Calculated properties

gas-phase dissociation Co(CO)(NO)(NCMe)⁻ → Co(NO)(NCMe)⁻ + CO, NCMe: acetonitrile by ωB97M-V//ωB97X-D3(BJ) (remark: not checked against measurements; spin-contaminated; the ion is at best metastable) -> fragmentation energy at 0 K 0.45 eV